| Formula | Symmetry | Case | Functional | Remark | Result | experiment |
|---|---|---|---|---|---|---|
| cubic InP | #216 | - | HSEsol | - | theoretical band gap 1.38 eV | band gap = 1.35 eV (sphalerite, at Γ) |
| monoclinic AlB7N8 | #8 | at p = 1 GPa | GFN1-xTB (tight binding) | doubtful: it relaxed to a cell whose proportions differ from the given one's by over 8% | volume 10.2 Å³/atom | - |